Calculated properties

1. Ba3Ir4In4 (I-42m), neutral N interstitial, 33-atom cell, from the pure elements: PET-OMat-S (machine-learned potential) defect formation enthalpy ΔH_f 0.53 eV